DFT results

At the r2SCAN and HSE06 level, CaPtF5 [C2/c] shows a vibrational frequency with the highest IR intensity of 558 cm-1, an IR intensity of the most intense mode of 638 km/mol, a total infrared intensity of 2041 km/mol and an ωLO,max of 668 cm-1.
At the r2SCAN level, thiospinel CuIr2S4 shows a mean force-constant self-term for Cu of 72 N/m, a mean force-constant self-term for Ir of 246 N/m and a mean force-constant self-term for S of 187 N/m.
At the r2SCAN level, Ba2TaO4 [I4/mmm] shows a ħω_ph at 50% of cumulative ρ(77 K) of 13 meV.
According to r2SCAN+SOC, rock-salt YP (remark: The undoped crystal's own electrons and holes change the coefficient by 10 μV/K or more up to 10²⁰ per cm³ at 300 K, up to 10²⁰ at 600 K and up to 10²¹ at 900 K, and the second set's often at heavier doping and lower temperature too. Those values, of which some even have their sign reversed, hang on the overlap, and on giving electrons and holes the same relaxation time. r2SCAN can close a real gap. HSE06 gives these bands no gap) has a S_undoped(300 K) with DOS scattering of -6 uV/K, a S_undoped(600 K) with DOS scattering of -13 uV/K and a S_undoped(900 K) with DOS scattering of -18 uV/K.
At the r2SCAN+rVV10 level, Hg3CdS4 [Pmn2_1] shows a mean force-constant self-term for Hg of 69 N/m, a mean force-constant self-term for Cd of 95 N/m and a mean force-constant self-term for S of 117 N/m.
At the r2SCAN and r2SCAN+rVV10 level, MgSe [R3m] shows an ωLO,max of 346 cm-1.
According to r2SCAN+SOC, holes in Ca3Sn2O7 [Cmc2_1] (remark: The holes are so heavy that they may hop rather than move in bands, which the calculation assumes) has a (PF/τ)_max (300 K) of 8.9 ×10¹⁰ W/(m K² s), a (PF/τ)_max (600 K) of 9.3 ×10¹⁰ W/(m K² s) and a (PF/τ)_max (900 K) of 8.6 ×10¹⁰ W/(m K² s).
According to r2SCAN, CuGaO2 [Pna21] has an elastic stiffness constant C44 of 1.0 GPa, an elastic stiffness constant C55 of 13.9 GPa and an elastic stiffness constant C66 of 6.6 GPa.
At the r2SCAN+U level, La2NiCoO6 [R-3] shows a heat of formation of -2.53 eV per atom.
At the r2SCAN and r2SCAN+rVV10 level, KNdGeS4 [P2_1] shows an ε∞ of 4.57, an ionic dielectric constant of 4.92, a n of 2.14, an optical anisotropy Δn of 0.285, a sub-bandgap reflectance of 0.132 and an αe of 23.4 Å³ per formula unit.
At the r2SCAN level, Na3B3O4(OH)4 [Cc] (remark: signs depend on the cell's orientation) shows a piezoelectric charge constant (d11) of -2.8 pC/N, a piezoelectric charge constant (d12) of 3.7 pC/N, a piezoelectric charge constant (d13) of -10.0 pC/N, a piezoelectric charge constant (d15) of -1.0 pC/N, a piezoelectric charge constant (d24) of -0.8 pC/N and a piezoelectric charge constant (d26) of -8.6 pC/N.
According to r2SCAN, BiCuSCl2 [Cmcm] has a heat of formation of -0.73 eV per atom.
According to r2SCAN, Bi2ScInO6 [R3] (at 300 K) has a lattice thermal conductivity κL in the a direction of 3.2 W/mK, a lattice contribution to the b-axis thermal conductivity of 3.2 W/mK and a phonon thermal conductivity parallel to c of 3.2 W/mK.
According to HSE06+SOC, holes in CuMg14AlO16 [Pmmm] has a (PF/τ)_max (300 K) of 9.3 ×10¹⁰ W/(m K² s), a (PF/τ)_max (600 K) of 13 ×10¹⁰ W/(m K² s) and a (PF/τ)_max (900 K) of 16 ×10¹⁰ W/(m K² s).
At the r2SCAN+U level, Ca2BiMnO6 [Cmc21] shows a shortest Mn–O distance of 1.69 angstrom, a shortest Bi–O distance of 2.20 angstrom and a shortest Ca–O distance of 2.28 angstrom.
According to HSE06+SOC, holes in Bi4V2O11 [Cm] has a Seebeck coefficient (1e+18 cm⁻³ doping, 900 K) of 721 uV/K, a Seebeck coefficient (1e+19 cm⁻³ doping, 900 K) of 523 uV/K, a Seebeck coefficient (1e+20 cm⁻³ doping, 900 K) of 325 uV/K and a Seebeck coefficient (1e+21 cm⁻³ doping, 900 K) of 136 uV/K.